Calculated properties

- Al1 Hf2 N1 Zr1(011) surface in Cmcm: r²SCAN surface energy per unit area 2.1 J/m^2
- LiCa2YMg2S6 in C2/m, (131) surface: r²SCAN+rVV10 surface energy per unit area 0.6 J/m^2
- V5ReSi2 in P42/nnm: r²SCAN formation energy -0.6 eV atom⁻¹
- Bi2 Hf1 S5 in Pnma: r²SCAN+rVV10 net spin moment 0.0 μB per atom
- Hf1 Hg1 S6 Sc2 in I4$_{1}$/amd: derived from HSE06, and from the study of doping limits (r²SCAN, against HSE06's band edges) energy difference between the n-type and p-type doping limits 0.35 eV
- C2 Sb2 Zr3 in R$\bar{3}$m: r²SCAN mass density 6.52 g cm⁻³, decomposition energy (negative if stable) 37 meV/atom, cohesive energy 6.14 eV atom⁻¹, N(E$_{F}$) 0.17 per eV per atom
- Au3 Hf4 K5 O12 in C2/m: r²SCAN cell volume per atom 15 Å^3/atom
- O1 Si1 Ti3(130) surface in Cmcm: r²SCAN E$_{vac}$ − E$_{F}$ 3.9 eV
- Ni9 Si1 Te2(102) surface in I4/mmm, no spin: r²SCAN E$_{vac}$ − E$_{F}$ 4.5 eV
- Ag1 Au2 in Immm, dilute U dopant: r²SCAN solution energy of U on the Ag site -0.62 eV, solution energy of U on the Ag site at saturation 1.05 eV, U_Ag defect relaxation volume ΔV$_{rel}$ 14.6 Å3, U–vacancy binding energy for U on the Ag site 0.39 eV
- Ca3 H1 Si8 in R$\bar{3}$m: r²SCAN mass density 2.34 g cm⁻³, decomposition energy (negative if stable) 15 meV/atom, cohesive energy 4.17 eV atom⁻¹, N(E$_{F}$) 0.14 per eV per atom
- Ca2 P3 Pd7 Zn1(105) surface in I$\bar{4}$m2: r²SCAN surface energy per unit area 1.2 J/m^2